{"formula": "alpha-NiMoO4", "sg": "C2/m", "xc": "r2SCAN", "average volume per atom [Å³ per atom]": 12.1}
{"formula": "ScAg5", "sg": "C2/m", "case": "spin-orbit: if heavy", "xc": "r2SCAN with the coupling to phonons", "Sommerfeld constant from r2SCAN with any spin-orbit coupling correction included [mJ/(mol K²)]": 7.99}
{"formula": "Mg6Ag5Tl", "sg": "Cmmm", "xc": "r2SCAN", "crystal density [g/cm3]": 6.54, "formation energy with respect to competing phases [meV/atom]": 14, "cohesive energy [eV atom⁻¹]": 2.40, "density of states at the Fermi level [per eV per atom]": 0.26}
{"formula": "Nb2VC2", "sg": "C2/m", "xc": "r2SCAN", "ρ(300 K) for 8 nm × 8 nm wire (r2SCAN, SOC-corrected where applicable) [micro-ohm cm]": 37.9, "Drude relaxation time at room temperature (r2SCAN, with any spin-orbit correction) [fs]": 12.6, "phonon-limited resistivity at 77 K from the Ziman formula (r2SCAN, including any spin-orbit correction) [micro-ohm cm]": 2.40, "unscreened free-carrier plasma energy (r2SCAN meta-GGA, any SOC correction included) [eV]": 3.84, "temperature coefficient of the phonon-limited resistivity at room temperature (r2SCAN, with any spin-orbit correction) [% per K]": 0.435, "resistivity along the most resistive direction divided by that along the least resistive (r²SCAN, any spin-orbit correction included)": 1.54}
{"formula": "Ti2ZnN MAX phase", "xc": "the RPA on formation and cohesion (on r2SCAN's orbitals)", "E_coh (RPA) [eV atom⁻¹]": 4.80}
{"formula": "BaAg2Sn2", "sg": "I4/mmm", "xc": "r2SCAN, with independent particles", "thin-film extinction coefficient (k) at λ = 248 nm": 2.09, "thin-film refractive index (n) at λ = 248 nm": 1.55}
{"formula": "Mg2CdZn2Se5", "sg": "Imm2", "xc": "HSEsol", "enthalpy of formation [eV atom⁻¹]": -1.04}
{"formula": "TaMnGe", "sg": "P-62m", "xc": "r2SCAN", "modulus of rigidity [GPa]": 94, "Young's modulus [GPa]": 236}
{"formula": "KNaLaTaO5", "sg": "P4/nmm", "xc": "HSE06", "calculated E_g [eV]": 5.15}
{"formula": "(121) Ag2MnSiS4 surface", "sg": "I-4", "xc": "r2SCAN", "γ_surf [J m-2]": 0.54}
{"formula": "KLiTiF6", "sg": "P2_1/c", "xc": "r2SCAN", "compression modulus [GPa]": 17}
{"formula": "elpasolite Rb2NaCuF6", "case": "temperature: 300, mass of: Rb, mass: 39.1", "xc": "Boltzmann equation in r2SCAN+U, with Rb's mass set to 39.1", "remark": "without scattering by spins", "average lattice thermal conductivity at room temperature (BTE, r2SCAN+U) with the atomic mass of one element changed [W/(m K)]": 2.48, "phonon thermal conductivity κ_ph in the best heat-conducting direction at room temperature with the mass of one atomic species altered (Boltzmann transport, r2SCAN with a Hubbard U correction) [W/(m K)]": 2.48, "κ_lat along the lowest-conductivity axis (T = 300 K, BTE, r²SCAN+U, mass of one atomic species changed) [W/(m K)]": 2.48, "ratio of κ_ph in the most conductive direction to that in the least conductive at room temperature with one element assigned a different mass (BTE, r2SCAN with Hubbard U)": 1.00, "r2SCAN+U BTE mean phonon thermal conductivity κ_ph at room temperature with no isotope disorder and the mass of one element substituted [W/(m K)]": 2.49, "a-axis lattice thermal conductivity at room temperature (BTE, r2SCAN+U, atomic mass of one element modified) [W/(m K)]": 2.48}
{"formula": "Cu2SnSe2S", "sg": "Cc", "case": "temperature: 300", "xc": "Boltzmann equation in r2SCAN", "remark": "without scattering by electrons", "r2SCAN BTE lattice thermal conductivity at room temperature, averaged over x, y and z [W/(m K)]": 6.30, "r2SCAN phonon thermal conductivity κ_ph in the direction of poorest heat conduction at room temperature [W/(m K)]": 6.03, "κ_ph anisotropy (most conductive over least conductive direction) at room temperature in r2SCAN": 1.11}
{"formula": "Sr2EuSbO6", "sg": "P2_1/c", "xc": "r2SCAN", "largest site-resolved magnetic moment [Bohr magnetons]": 5.91, "saturation magnetisation μ_0M_s [T]": 0.48, "energy advantage of parallel spin alignment over the best alternative arrangement [meV per magnetic atom]": 2}
{"formula": "Li2VF6", "sg": "P42/mnm", "xc": "r2SCAN", "modulus of rigidity [GPa]": 34, "Young's modulus [GPa]": 85}
{"formula": "ScAlCO", "sg": "P6_3mc", "xc": "DD-r2SCANH", "calculated E_g [eV]": 2.39}
{"formula": "Heusler Co2MnGe", "xc": "r2SCAN", "crystal density [g/cm3]": 8.87, "formation energy with respect to competing phases [meV/atom]": -44, "cohesive energy [eV atom⁻¹]": 4.41, "density of states at the Fermi level [per eV per atom]": 0.31}
{"formula": "BaSrZnWO6", "sg": "F-43m", "xc": "r2SCAN with the gap of HSE06, with independent particles", "thin-film extinction coefficient (k) at λ = 193 nm": 1.50, "thin-film refractive index (n) at λ = 193 nm": 2.23}
{"formula": "Gd3GaO", "sg": "Pm-3m", "xc": "HSE06", "remark": "without scattering by electrons or spins, k-mesh untested; metallic, and in good metals electrons carry most of the heat; the lattice part leaves out scattering by electrons, so may be too high", "BTE-calculated a-axis lattice thermal conductivity κ_L at room temperature at the HSE06 level [W/(m K)]": 4.44, "b-axis lattice thermal conductivity at room temperature (HSE06, phonon BTE) [W/(m K)]": 4.44, "lattice part of the thermal conductivity parallel to c at room temperature (Boltzmann transport theory, HSE06 hybrid DFT) [W/(m K)]": 4.44, "HSE06-BTE average κ_lat at room temperature with no isotope scattering [W/(m K)]": 4.50, "BTE-calculated κ_latt in the direction of easiest heat flow at room temperature (DFT-HSE06) [W/(m K)]": 4.44}
{"formula": "hexagonal vanadium disilicide", "xc": "optB86b-vdW", "crystal density [g/cm3]": 4.67, "formation energy with respect to competing phases [meV/atom]": -143, "density of states at the Fermi level [per eV per atom]": 0.69, "measured": "density = 4.7 g/cm³ (hexagonal)"}
{"formula": "(110) polar orthorhombic zirconium(IV) oxide surface", "xc": "r2SCAN", "γ_surf [J m-2]": 1.63, "measured": "ZrO2 (monoclinic, P21/c): mean surface energy = 3.4 J/m² (surface enthalpy, anhydrous surface, averaged over facets, calorimetry on nanoparticles)"}
{"formula": "Fe7O4(PO4)4", "sg": "P-1", "xc": "r2SCAN+U", "net spin moment [μ_B/atom]": 0.13}
{"formula": "CeGa2", "sg": "P6/mmm", "case": "(11-20) surface", "xc": "r2SCAN", "vacuum work function [eV]": 3.83}
{"formula": "NiAsO3", "sg": "P1", "xc": "Boltzmann equation in r2SCAN+U", "κ_C/(κ_P + κ_C) at room temperature (r2SCAN+U phonon BTE) [%]": 4.00, "average frequency-normalised phonon broadening at room temperature at the r2SCAN+U level [%]": 2.0}